DFT results

| formula | symmetry | case | method | remark | result |
|---|---|---|---|---|---|
| tetragonal BaLaGa | P4/nmm | - | r2SCAN+rVV10 | - | average volume of barium atoms by Bader partitioning 43.0 Å³; average volume of lanthanum atoms by Bader partitioning 28.4 Å³; average volume of gallium atoms by Bader partitioning 36.8 Å³ |
| rhombohedral LaAlO<sub>3</sub> | R-3c | vacancy–H defect pair (V<sub>O</sub>–H<sub>i</sub>) | PBE0 | the atom fills the vacancy | binding energy ((V<sub>O</sub>-H<sub>i</sub>)<sup>1+</sup> formed from V<sub>O</sub><sup>0</sup> + H<sub>i</sub><sup>1+</sup>, isolated defects minus complex) 3.70 eV |
| orthorhombic ZrFeZn | Imma | - | r2SCAN with spin–orbit coupling | - | MAE density 0.20 MJ/m³; magnetic anisotropy energy (MAE) 0.060 meV per magnetic atom; magnetocrystalline anisotropy field μ₀H_A 1.5 T; κ (magnetic hardness) 1.47; theoretical maximum energy product 24 kJ/m³ |
| rhombohedral LaSc(BO<sub>3</sub>)<sub>2</sub> | R-3 | electron carriers | HSE06 with spin–orbit coupling | - | Seebeck coefficient (1e+18 cm⁻³ doping, 900 K) -783 μV/K; Seebeck coefficient (1e+19 cm⁻³ doping, 900 K) -585 μV/K; Seebeck coefficient (1e+20 cm⁻³ doping, 900 K) -387 μV/K; Seebeck coefficient (1e+21 cm⁻³ doping, 900 K) -193 μV/K |
| tetragonal ZrVAs | I4/mmm | - | DFT (r2SCAN) | - | min E(other magnetic orders) − min E(altermagnetic orders) 1.6 meV per magnetic atom |
| C2/m TaSb2(001) on R-3m B(10-11) | - | - | r2SCAN+rVV10 | this method failed a lab check: work of separation | work per unit area to separate the interface into two free surfaces 3.25 J/m² |
| Pd<sub>2</sub>Si(10-10)/YVO<sub>4</sub>(100) | - | - | r2SCAN+rVV10 | - | interface dipole barrier 0.28 eV |
| orthorhombic FePd<sub>3</sub>Pt<sub>2</sub> | Cmmm | - | r2SCAN with spin–orbit coupling | - | MAE density 0.53 MJ/m³; magnetic anisotropy energy (MAE) 0.29 meV per magnetic atom; magnetocrystalline anisotropy field μ₀H_A 2.0 T; κ (magnetic hardness) 1.22; theoretical maximum energy product 88 kJ/m³ |